When a Ga atom (neighbours O at 1.83, 1.89 and 1.94 Å; nearest metal Zn at 2.87 Å; 1.92 Å from the defect) with the most spin in its sphere at an O vacancy holding one H (charge 0; as H on metal; the missing O was bonded to 1 Ga and 2 Zn; nearest metals Ga at 1.9 Å, Zn at 1.9 Å, Zn at 2.2 Å, Zn at 3.4 Å and Ga at 3.8 Å) in amorphous InGaZnO4 is calculated with r2SCAN meta-GGA (remark: a learned potential made the glass; it may ionize in a larger cell; this form is never the stable one in HSE06), the s-orbital spin population in the atom's PAW sphere is 0.173 electrons, the p-orbital spin population in the atom's PAW sphere is 0.107 electrons and the spin-up minus spin-down d occupation in the atom's PAW sphere is -0.003 electrons.